Simulation summary

PBE gives ordered PbS0.25Se0.75 (space group P4/mmm) (-4.5% [001] uniaxial strain, lateral dimensions fixed) (remark: doubtful) a strain energy of 27.49 meV/atom.
PET-OMat-S (machine-learned potential) predicts that Al3BN4 (space group P-43m) (+3.6% biaxial strain in the (001) plane, other dimensions held) has a strain energy of 35.95 meV/atom and an average of the two in-plane principal stresses (tension taken as positive) of 15.73 GPa.
RPBE predicts that cubic ZnSe (+1% strain applied along the [111] axis) has a strain energy of 0.604 meV/atom and a uniaxial tensile stress (negative in compression) of 0.822 GPa.
PBE gives Al2In2AsPSb2 (space group Pmm2) (-4.5% strain applied along the [100] axis) a strain energy of 13.53 meV/atom and a uniaxial tensile stress (negative in compression) of -3.402 GPa.
MACE-MPA-0 (machine-learned potential) predicts that Os2Hf (space group P6_3/mmc) (+1.5% [11-20] uniaxial strain, lateral dimensions fixed) has a strain energy of 4.480 meV/atom and a uniaxial tensile stress (negative in compression) of 5.609 GPa.
PET-MAD-S 1.6 (machine-learned potential) gives ordered Cd0.5Zn0.5Te (space group P3m1) (+1.5% strain applied along the [11-20] axis) a strain energy of 0.899 meV/atom and a uniaxial tensile stress (negative in compression) of 0.630 GPa.
PBEsol gives Al8ZrBa (space group C2/m) (+2.4% strain applied along the [010] axis) (remark: doubtful) a strain energy of 2.547 meV/atom.
MEAM (force field) predicts that face-centered cubic Li ((111) biaxial strain, ε = +3%) has a strain energy of 3.154 meV/atom and an average of the two in-plane principal stresses (tension taken as positive) of 0.743 GPa.
PET-OMAD-S (machine-learned potential) gives a sheet of TiSTe (+2% biaxial strain in its plane) a strain energy of 6.821 meV/atom and an avg. in-plane σ_2D (tension > 0) of 1.477 N/m.
CHGNet 0.3.0 (machine-learned potential) predicts that NbTiO4 (space group I-4m2) (ε_biax = +1.6% in the (001) plane, all other strains zero) has a strain energy of 6.329 meV/atom and an average of the two in-plane principal stresses (tension taken as positive) of 4.870 GPa.
LDA predicts that a sheet of HfSe2 (+2.4% in-plane uniaxial strain perpendicular to the shortest lattice vector) has a strain energy of 4.825 meV/atom and an in-plane uniaxial stress (+ tensile, − compressive) of 1.684 N/m.
LDA predicts that RuGe (space group Pm-3m) (+2.4% uniaxial strain along [001]) has a strain energy of 8.611 meV/atom and a uniaxial tensile stress (negative in compression) of 8.709 GPa.